Calculated properties

When Ce3Na2RbS6 (space group C2/m) is calculated with DFT-PBEsol, the mean nearest-neighbour (NN) distance of rubidium for a coordination number of 6 is 3.147 Å and the mean nearest-neighbour (NN) distance of sodium for a coordination number of 6 is 3.068 Å.

When PbThRb2S4 (space group P2/m) is calculated with DFT (r2SCAN), the mean nearest-neighbour (NN) distance of rubidium for a coordination number of 6 is 3.376 Å.

When Cs2Rb2AuI2Cl (space group P2/m) is calculated with DFT (r2SCAN), the mean nearest-neighbour (NN) distance of rubidium for a coordination number of 6 is 3.650 Å and the mean nearest-neighbour (NN) distance of cesium for a coordination number of 6 is 3.651 Å.